DFT results

Task: estimate the r²SCAN+rVV10 result for a free-standing (010) film of 6 cation layers cut from polar orthorhombic (Pca21) ZrO2 (polar axis c, 1×2 cell, bare) (remark: not checked against measurements; it may have no barrier to the lower form; only metastable).
Answer: surface formation energy (mean of both faces) 2.1 J m⁻², ΔE_tot w.r.t. the bulk P21/c phase 613.6 meV per cation, E − E_min (E_min: lowest energy found for this film) 75 meV per cation and magnitude of the vacuum-level offset between the two faces 0.71 eV

Q: What does HSE06 on r²SCAN+rVV10 geometries give for a free-standing (010) film of 6 cation layers cut from polar orthorhombic (Pca21) HfO2 (polar axis c, 1×2 cell, bare) (remark: not checked against measurements; it may have no barrier to the lower form; only metastable)?
A: The surface formation energy (mean of both faces) is 1.9 J m⁻², the ΔE_tot w.r.t. the bulk P21/c phase is 600.2 meV per cation and the magnitude of the vacuum-level offset between the two faces is 0.00 eV.

Task: estimate the PBEsol on r²SCAN+rVV10 geometries result for a substrate-free (0001) slab of 4 cation planes cut from hexagonal La2O3 (space group P-3m1) (indexed using lattice parameters 3.9, 3.9 and 6.1 Å, 2×2 simulation cell, 3 NH3 per 53 Å² added to each of the two surfaces) (remark: not checked against measurements).
Answer: surface formation energy (mean of both faces, relative to the crystal and free NH3 at 0 K) 0.3 J m⁻², relative energy with respect to bulk hexagonal P-3m1 and gas-phase NH3 at 0 K 128.9 meV per cation and [E(slab + n NH3) − E(bare slab) − n E(NH3)]/n -0.539 eV

Q: What does PBEsol give for the (7 11 9) surface plane of titanium(III) nitride in Fm-3m (stepped surface vicinal to Ti-ended (111), unreconstructed, PBEsol ground-state edge termination at mid-range μ, 3-fold coordinated Ti as least-coordinated atom, 1 more N atom per period than bulk and terraces) (remark: not checked against measurements)?
A: The surface formation energy (chemical potentials midway between the pure elements' limits) is 3.6 J m⁻².

Q: What does r²SCAN+rVV10 on rescaled PBEsol geometries give for the (5 -1 1) surface plane of cobalt metal in Fm-3m (non-reconstructed, misoriented from the (100) plane) (remark: not checked against measurements)?
A: The surface formation energy is 3.0 J m⁻².

Q: What does LDA on r²SCAN+rVV10 geometries give for a freestanding rutile-type GeO2 (P42/mnm) nanosheet with (110) faces and a thickness of 4 cation layers (p(2×1), both faces with 1 O replaced by 2 Cl apiece, per 36 Å² cell) (remark: not checked against measurements)?
A: The surface formation energy (mean of both faces, relative to the crystal and free HCl and H2O at 0 K) is 0.7 J m⁻², the relative energy with respect to bulk rutile (P42/mnm) and isolated HCl and H2O molecules at 0 K is 188.1 meV per cation, the oxygen-to-chlorine substitution energy of the bare film per O replaced by 2 Cl (reactant HCl, byproduct H2O, negative if favorable) is -1.347 eV and the magnitude of the vacuum-level offset between the two faces is 0.00 eV.

Q: What does LDA on r²SCAN+rVV10 geometries give for the 8-cation-layer free-standing (100) slab of NaCl-type AlN (Fm-3m) (cell: 2×2, cell area: 32 Å², H2O uptake: 2 per face per cell) (remark: the same calculation in r2SCAN+rVV10 missed its lab check; it may have no barrier to the lower form; only metastable)?
A: The surface formation energy (mean of both faces, relative to the crystal and free H2O at 0 K) is -0.6 J m⁻² and the [E(slab + n H2O) − E(bare slab) − n E(H2O)]/n is -2.355 eV.

Task: estimate the PBEsol on r²SCAN+rVV10 geometries result for a free-standing fluorite (Fm-3m) CeO2(110) slab with 8 cation layers (with 1 × (3 O → 2 N) substitution on each surface per 42 Å² cell) (remark: not checked against measurements).
Answer: surface formation energy (mean of both faces, relative to the crystal and free NH3 and H2O at 0 K) 3.0 J m⁻², energy relative to the bulk cubic (fluorite, Fm-3m) phase and free NH3 and H2O at 0 K 976.8 meV per cation, oxygen-to-nitrogen exchange reaction energy of the bare film with NH3, evolving H2O, per 3 O replaced by 2 N (negative when favoured) 4.814 eV and magnitude of the vacuum-level offset between the two faces 0.00 eV

Q: What does LDA on rescaled PBEsol geometries give for a (111) slab of nickel in Fm-3m (non-reconstructed) (remark: not checked against measurements)?
A: The surface formation energy is 2.5 J m⁻².
Measurements on Ni (Fm-3m) find a mean surface energy of 2.28 J/m².